[PBEsol ΔSCF on r2SCAN+rVV10 geometries] bare W(110) surface, O atom (in OH; bonded to H, and to 2 W of the surface) of reacted MeSO3H (split into CH3O2S (on W) and OH (on W)), coverage 0.88 per nm² (remark: its lab check passed, but had no case like this; other products may be lower): Fermi-referenced O 1s XPS binding energy calibrated to a single measured peak = 531.65 eV
[HSE06 on r2SCAN geometries] amorphous In2O3 (a-In2O3), O atom (bonded to 3 In; 3.21 Å from the defect) at an O vacancy (charge +2; the missing O was bonded to 4 In; nearest metals In at 2.2 Å, In at 2.5 Å, In at 2.9 Å, In at 3.0 Å and In at 3.6 Å) (remark: such values missed their lab check; a learned potential made the glass; the sign means little, as η is near 1): C_Q(¹⁷O) = 5.45 MHz
[HISS] α-Al2O3 in R-3c, gold interstitial (Au_i), net spin 1 μB at charge 0 and 0 μB at charge -1 (remark: one charge is never the lowest (negative U); such values missed their lab check): lattice relaxation energy in charge state 0, starting from the relaxed structure of charge state -1 = 1.87 eV, lattice relaxation energy in charge state -1, starting from the relaxed structure of charge state 0 = 1.65 eV
[HSE06 on r2SCAN+rVV10 geometries] wurtzite GaN containing 4.17 at.% scandium relative to total cations, stress-free, one quasi-random Ga46Sc2N48 cell, lowest unconstrained path found for polarization reversal in 48 formula units (remark: not checked against measurements): ΔEsw (switching barrier) = 106.5 meV per formula unit
[HSE06-D3(BJ)//r2SCAN+rVV10] amorphous SiO2 with 4.1 OH per nm², etch step (*O)2SiF(OH) + H2O(g) → (*O)SiF(OH)2 + *OH (H2O breaking the Si-O back bond), at a site where one Si atom starts bonded to F at 1.59, O at 1.59, O at 1.61, O at 1.63 Å, 1.45 nm² cell (remark: r2SCAN+rVV10 missed its lab check on barriers; one patch of a glass that a learned potential made; one site of one small amorphous model; the reference surface relaxed to a lower form; the surface is metastable, as it has a lower form): intrinsic activation energy (relative to the adsorbed reactant) = 1.48 eV, ETS relative to the separated reactants = 0.76 eV, reverse barrier = 0.81 eV
[r2SCAN+rVV10] pristine Ru(0001), reaction Ru(dmbd)(CO)3 → C9H9O3Ru* + H* (by C-H scission; Ru(dmbd)(CO)3 = tricarbonyl(2,3-dimethylbutadiene)ruthenium), 1.01 nm² cell: C–H separation at the saddle point for the bond that breaks = 1.55 angstrom, lower limit of the transition-state imaginary frequency = 849 cm-1
[RPBE] fluorite-type CoSi2, phosphorus atom occupying a silicon lattice site (PSi) (remark: not checked against measurements): Ω_rel = -1.0 Å^3, slope of the defect formation energy versus biaxial strain in the (001) plane (tensile positive) = 8 meV/%, strain derivative of the defect formation energy under uniaxial tension along [100] = 3 meV/%
[r2SCAN] Ta-terminated rock-salt TaN(111) / bcc Mo(110) junction, listed from the bottom up, matched at 5:6 surface cells, strained by up to 0.7%, each crystal's close-packed rows turned from the last one's by 19° (remark: an idealized interface): net Bader charge per unit area of the lower TaN = 1.9 e/nm², net Bader charge per unit area of the upper Mo = -1.9 e/nm²
[r2SCAN+rVV10] isolated slab with 6 metal-atom layers built from bulk P21/c HfO2 in the (010) orientation, with 2 × (O replaced by NH) on each face per 26 Å² cell (remark: not checked against measurements): magnitude of the lateral cation–anion polar displacement at the film's mid-thickness = 0.049 angstrom, out-of-plane cation–anion polar displacement magnitude δ⊥ at the film center = 0.000 angstrom
[r2SCAN+rVV10] wurtzite GaN with Mg on 4.17% of the cation sites and Ti on 4.17% of the cation sites, stress-free, one quasi-random Ga44Mg2Ti2N48 cell, uniform polarization reversal through the layered hexagonal structure: volume per cation site (TS) = 22.22 Å^3, (c/a)_TS = 1.405, calculated band gap (at the transition state) = 1.99 eV
[r2SCAN+rVV10] bare Mo(110), reaction Ru(EtCp)2 → Ru(EtCp)* + EtCp* (Ru(EtCp)2 = bis(ethylcyclopentadienyl)ruthenium) at a full inhibitor layer of bis(dimethylamino)dimethylsilane (bound by SiMe2(NMe2)2 → SiC6H17N2* + ½ H2; 2.0 per nm²), 1.54 nm² cell (remark: not checked against measurements; the inhibitors move aside, over an unknown barrier): reaction energy to the adsorbed products, relative to the separated reactants = -0.30 eV
[r2SCAN + T-matrix and Boltzmann transport] rutile SnO2, O vacancy, charge +2, no free-carrier scattering, averaged over directions (remark: this method missed its lab check on dopants that give free carriers; the defect's scattering is probably a little low; a lower structure may have been missed; this charge state may not be the stable one): defect concentration at which κ_latt(300 K) is 10% below its defect-free value = 2.5e+19 cm⁻³, defect concentration at which κ_latt(300 K) is 50% below its defect-free value = 3.3e+20 cm⁻³
[r2SCAN+rVV10] Si dangling bond back-bonded to two Si and one O near the SiO2/Si(001) interface, 1.2 Å into the Si from interface 1, total charge 0, reaction: Si• + HF → Si-F + H (remark: one path at one site in one model; the released atom ends up bonded, not free; more than one step, with one saddle converged; not checked against measurements): activation energy of the forward reaction = 0.86 eV, reverse barrier = 1.90 eV
[HISS + transition-state theory with a kT/h prefactor] Ge dangling bond with two Ge and one Si back-bond near the SiO2/Si0.25Ge0.75(001) interface, the Si0.25Ge0.75 relaxed, 0.5 Å into the Si0.25Ge0.75 from interface 2, total charge +1, reaction: Ge-H + H in a bond of the channel → bare Ge + H2 (remark: one path at one site in one model; the same calculation in HSE06 missed its lab check): log10(k_reverse [s⁻¹]) at 125 °C, incl. ZPE = 3.0, log10(k_reverse [s⁻¹]) at 400 °C, incl. ZPE = 7.3
[r2SCAN+rVV10] H-capped silicon (100)-(2×1) surface, one H on each atom of the dimers, reaction Si-H* + SiH3(NSi2H6) → Si-SiH3* + disilazane, 1.18 nm² cell (remark: this method missed its lab check on barriers): Ea from the adsorbed state = 1.66 eV, apparent activation energy relative to the separated reactants = 1.24 eV
[r2SCAN] InGaZnO4 (amorphous, quench rate = 3 K/ps), O atom (bonded to 1 Ga and 2 Zn; 3.98 Å from the defect) at an O vacancy holding one H (charge +1; as H on metal; the missing O was bonded to 2 In and 1 Ga; nearest metals Ga at 1.8 Å, In at 2.0 Å, In at 2.4 Å, Zn at 3.2 Å and Zn at 3.3 Å) (remark: not checked against measurements; a learned potential made the glass; without the cell's charged background, about 0.2 eV higher per unit of positive charge; with the core hole its sign may differ): initial-state O 1s core-level shift (CLS) from the mean O binding energy in the defect-free film = -0.48 eV, initial-state O 1s core-level shift (CLS) from the same atom's binding energy in the pristine structure = -0.04 eV
[PBEsol + Landauer transport] asymmetric 52.2° grain boundary (3 -4 0)/(2 -11 10) (Σ75) in fcc Cu (remark: the same calculation in r2SCAN missed its lab check; may depend on the cell's size; a form of nearly equal energy has another resistance; may not be converged): specific resistance = 0.195 fΩ m², ⟨R⟩, average electron reflection probability = 18.6 %, Landauer–Büttiker conductance per unit area = 0.9518 ×10¹⁵ S/m²
[PBEsol] Ag at the Cu(111)/TaN(0001) coincidence interface with Ta-terminated WC-type TaN, one solute atom per 0.66 nm², matched at 4:3 surface cells, rotated by 30°, TaN strained by -0.6% and -0.6% (remark: the same calculation in r2SCAN missed its lab check; an idealized interface, with no sites tried inside the TaN; the conductor would break within itself first): effect of solute on work of separation, per solute atom, Rice-Wang (positive = cohesion-enhancing, negative = embrittling), TaN-side fracture surface carrying the solute = -0.74 eV
[RPBE ΔSCF on r2SCAN+rVV10 geometries] gaseous trifluoroacetic acid (CF3COOH), C atom (bonded to 3 F and C), isolated molecule: C 1s binding energy (referenced to the vacuum level, calibrated to one measured line) = 298.72 eV, C 1s binding energy shift relative to C bonded to 4 H in gas-phase CH4 = 7.88 eV
[LDA] RP-phase Sr2TiO4 with 1 Zr_Ti per 4 f.u., stress-free, space group P4/m, the ideal Ruddlesden-Popper cell's axes a ≤ b (remark: the same calculation in PBEsol on the r2SCAN+rVV10 structure missed its lab check): aa component of the electronic dielectric tensor = 4.88, high-frequency dielectric constant along b = 4.88, ε∞ along c = 4.70
[r2SCAN] amorphous In-Ga oxide (In:Ga = 1:2), Ga atom (bonded to 4 O; 3.15 Å from the defect) at interstitial H (charge -1; as a hydroxyl; nearest metals In at 2.4 Å, In at 2.7 Å, In at 2.7 Å, In at 2.8 Å and In at 3.0 Å) (remark: such values missed their lab check; a learned potential made the glass; it may ionize in a larger cell; metals trap two of the electrons, and in HSE06 such forms are almost never as stable as charge +1; includes a lasting rearrangement of the glass): ⁷¹Ga quadrupolar coupling constant C_Q = -6.2 MHz, quadrupolar asymmetry = 0.31
[r2SCAN+rVV10//rev-vdW-DF2] reaction Ti(N(CH3)2)Cl* → TiCl* + N(CH3)2* on Si-terminated C49-TiSi2(021) (axes a < c < b) (remark: the same calculation in rev-vdW-DF2 missed its lab check): barrier height from the adsorbed reactant to the transition state = 0.31 eV
[r2SCAN] Si at the Mo(110)/TiN(111) coincidence interface with Ti-terminated TiN, substituting on the most compressed Mo site, one solute atom per 0.98 nm², matched at 14:13 surface cells, rotated by 0.8°, TiN strained by 0.2% and -2.7% (remark: not checked against measurements; an idealized interface, with no sites tried inside the TiN): segregation energy relative to a substitutional site in bulk Mo (negative = favorable segregation) = 0.10 eV
[HSE06 on r2SCAN geometries] amorphous ternary oxide containing indium and zinc in a mole ratio of 1 to 5, H atom (neighbours Zn at 1.71 Å (which has 3 O), In at 1.94 Å (4 O), Zn at 1.98 Å (3 O); nearest O at 2.66 and 2.69 Å; H at 2.12 Å) at an O vacancy holding two H (charge 0; as two H on metals; the missing O was bonded to 1 In and 3 Zn; nearest metals Zn at 2.0 Å, Zn at 2.1 Å, In at 2.4 Å, Zn at 2.6 Å and Zn at 2.6 Å) (remark: such values missed their lab check, which had only other elements; a learned potential made the glass): C_Q (e²qQ/h) of ²H = 0.054 MHz, quadrupolar asymmetry = 0.69
[rev-vdW-DF2] the reaction MoO(NH3)Cl4* → MoO(HCl)(NH2)Cl3* on Mo/N-terminated β-Mo2N(001) (remark: this method puts whole depositions too far uphill): reaction energy relative to isolated adsorbed species, without coadsorbate interactions = 1.84 eV
[HSE06] L12 VIr3, r2SCAN structure: average carrier speed at the Fermi level = 8.12 ×10⁵ m/s
[LDA] wurtzite GaN with Zn on 4.17% of the cation sites and Si on 4.17% of the cation sites, stress-free, one quasi-random Ga44Zn2Si2N48 cell (remark: the same calculation in r2SCAN+rVV10 missed its lab check): εxx^∞ (x ⊥ c) = 5.62, ε∞,∥ = 5.81
[ωB97M-V//r2SCAN+rVV10] clean β-Ga2O3(010), reaction GaCl3* + PMe3(g) → GaCl3(PMe3)* at a top Ga atom (originally bonded to 3 O), 1.37 nm² cell (remark: not checked against measurements; a state may be metastable; the surface is metastable, as it has a lower form): energy of reaction for ligand uptake = -1.07 eV
[HSE06] 4H-SiC in P63mc, manganese atom occupying a silicon lattice site (MnSi), on the quasi-cubic site of Si, net spin 3 μB at charge 0 and 4 μB at charge -1 (remark: such energies were too low in their lab check): vertical PL energy, conduction band electron captured by the defect at q = 0 = 1.26 eV, E_abs for electron photoemission to the conduction band from q = -1 (vertical) = 1.96 eV, Eem for hole capture at q = -1 (vertical, if radiative) = 1.18 eV, vertical optical ionization energy, hole to the valence band, initial charge state 0 = 1.88 eV
[r2SCAN+rVV10//rev-vdW-DF2] TaH3Cp2 adsorbed on Si-terminated TaSi2(10-12) (remark: the same calculation in rev-vdW-DF2 missed its lab check on binding energies): ΔG_ads (harmonic approximation, 200 °C, 10 Pa) = -0.17 eV, ΔG_ads (harmonic approximation, 300 °C, 10 Pa) = 0.11 eV, ΔG_ads (harmonic approximation, 400 °C, 10 Pa) = 0.38 eV
[r2SCAN-D4//ωB97X-D3(BJ)] dissociative electron ionisation of an isolated PtCl molecule into Pt⁺, neutral Cl and 2 outgoing electrons (remark: not checked against measurements): 0 K thermochemical threshold energy = 12.58 eV
[ωB97X-D3(BJ)] intermediate species in the vapor-phase ligand exchange of Rh(CH2CHCH2)3 with BCl3 producing Rh(CH2CHCH2)2Cl and BCl2CH2CHCH2, singlet, with both the old and the new bonds: length of the Rh–C bond that is cleaved in the reaction = 2.33 angstrom, Rh-C Mayer bond order (bond broken by the reaction) = 0.83, length of the B–Cl bond that is cleaved in the reaction = 1.97 angstrom, B-Cl Mayer bond order (bond broken by the reaction) = 0.75, d(Rh–Cl) for the bond formed by the reaction = 2.46 angstrom, Rh-Cl Mayer bond order (bond formed by the reaction) = 0.53